1. interstitial O near the interface of HfO2 on Ge(001), 1.1 Å into the Ge from interface 1, the upper (001) face of Ge against HfO2, bonded to 2 Ge at charge +2, bonded to 1 Ge + 1 Hf at charge -2: hybrid DFT (HSE06) (remark: one site in one model; its rebonding leaves an atom further out short of a bond; its depth differs with its charge; this method missed its lab check) isotropic Ge-73 hyperfine coupling of the atom with the most spin (charge state -1) -115.6 MHz